First-principles data

crystal & space group & case & theory & remark & result \\
\hline
gaseous SbH(iPr)2 & - & name: hydridodiisopropylantimony & binary-encounter-Bethe (BEB) theory on G0W0 levels//ωB97X-D3(BJ) & not checked against measurements & electron ionization (EI) cross-section peak energy 66 eV \\
amorphous oxide with a metal composition of In:Ga:Zn = 2:1:1 & - & Zn atom (bonded to 4 O and 1 H; to 5 O without the defect; 1.92 Å from the defect) at an O vacancy holding one H (charge +1; as H on metal; the missing O was bonded to 3 In and 1 Zn; nearest metals In at 2.0 Å, Zn at 2.0 Å, In at 2.3 Å, In at 2.4 Å and Ga at 3.2 Å) & r2SCAN & such values missed their lab check; a learned potential made the glass & ⁶⁷Zn NMR quadrupolar coupling parameter C_Q 34.7 MHz; electric field gradient asymmetry parameter 0.02 \\
transition state of the gas-phase ligand exchange Mo(CH2CHCH2)Cp(CO)2 + AlI3 → MoCpI(CO)2 + Al(CH2CHCH2)I2 & - & singlet path, step 1 of 2 & ωB97X-D3(BJ) & - & Mo–C distance (bond broken in the reaction) 2.22 Å; Mo-C Mayer bond order (bond broken by the reaction) 1.39; Al–I distance (bond broken in the reaction) 2.54 Å; Al-I Mayer bond order (bond broken by the reaction) 0.86; d(Mo–I) for the bond formed by the reaction 3.62 Å; molybdenum-iodine bond order from Mayer analysis for the bond that the reaction forms 0.21 \\
O vacancy with added H near the interface of amorphous Al$_{2}$O$_{3}$ on β-Ga$_{2}$O$_{3}$(-201) & - & 3.1 Å into the amorphous Al2O3 from interface 1 & r2SCAN & one site in one model; not checked against measurements & binding energy of H relative to a free H atom (positive if bound), charge state +1 before and after binding 3.98 eV \\
an adlayer of CO on Ir(100) & - & 1.19 nm² cell & rev-vdW-DF2 & - & work function at a coverage of 13.4 per nm² 6.99 eV; average Bader charge per adsorbate at a coverage of 13.4 nm⁻² -0.15 e \\
anatase TiO2 with 1 Be for Ti and 2 Sb for Ti in 16 formula units & - & lowest arrangement found, stress-free, space group P1 & r2SCAN+rVV10 & not checked against measurements & maximum O displacement from the ideal position 0.32 Å \\
MoHF$_{5}$(a) → MoF$_{5}$(a) + H(a) on the Mo(110) facet & - & - & optB88-vdW//rev-vdW-DF2 & the same calculation in rev-vdW-DF2 missed its lab check; the saddle is mainly another motion than the bond's breaking & activation barrier relative to the adsorbed reactant 0.44 eV \\
Cu & Fm-3m & solute Pb on the (111) surface, unreconstructed, with the B step (close-packed, with a triangular microfacet), on the vicinal (332) surface with terraces 11.7 Å wide, one Pb per 7.6 Å of step, with Pb as an adatom on the terrace, in an fcc hollow & PBEsol & - & height relative to the unrelaxed terrace 2.13 Å; minimum Pb-Cu distance 2.65 Å \\
gallium antimonide & - & antimony on the gallium site, net spin 1 μB at charge +1 and 0 μB at charge 0 & DD-r2SCAN & - & (1+/0) charge transition level above the VBM 0.63 eV; (1+/0) charge transition level below the CBM 0.08 eV \\
Cl-covered monoclinic HfO$_{2}$(-111), 9.2 Cl atoms/nm² & - & reaction Hf* + 4 Cl* + H2O(g) → Hf vacancy + HfCl3(OH)(g) + HCl(g) at a top Hf atom (originally bonded to 4 O and 3 Cl), 1.31 nm² cell & r2SCAN+rVV10 & this method missed its lab check on which materials etch; includes the strain of a crowded layer; may include a rearrangement of the surface & energy change of the overall reaction per etched atom 1.75 eV \\
a-InGaZnO$_{4}$ at a low density of 5.53 g/cm³ & - & In atom (neighbours O at 2.11, 2.14, 2.16, 2.26, 2.27 and 2.35 Å; nearest metal Zn at 3.00 Å; 5.82 Å from the defect) at an O vacancy holding one H (charge 0; as H on metal; the missing O was bonded to 1 Ga and 2 Zn; nearest metals Zn at 1.6 Å, Zn at 1.8 Å, Ga at 2.2 Å, Zn at 3.3 Å and Ga at 3.3 Å) & LAK on r2SCAN geometries & a learned potential made the glass; this form is never the stable one in HSE06 & local s spin magnetization inside the PAW sphere 0.001 electrons; p-orbital spin population in the atom's PAW sphere 0.001 electrons; net spin of d character in the atom's projector augmented-wave sphere 0.001 electrons \\
alpha-cristobalite SiO$_{2}$ (101) surface carrying 4.9 × 10¹⁴ single silanols/cm² & - & band of the antisymmetric N-C stretch of CH3 bonded to N (3 modes per cell) at the reacting site after the step Ge-O-H* + Hf(NMe2)4 → Ge-O-Hf(NMe2)3* + HNMe2 (earlier: GeCl4 binds at O-H and loses Cl as HCl, then H2O replaces the grafted group's Cl with OH, releasing HCl (three times)), 1.6 nm² cell & rev-vdW-DF2 & such values missed their lab check in r2SCAN+rVV10; the product may have lower forms & intensity-weighted centroid of the harmonic frequencies 1138 cm-1 \\